P on Ru's site in amorphous Ru50Ta50 (mean over sites) was studied in RPBE on r²SCAN geometries (remark: not checked against measurements; a learned potential made the glass; only 2 sites gave a value; sites were chosen for an easy hop of the host's atom), where its binding energy of the solute–V_Ru pair at neighbouring sites (positive = bound) equals 0.10 eV and its vacancy-mediated migration barrier into an adjacent Ru vacancy equals 0.56 eV.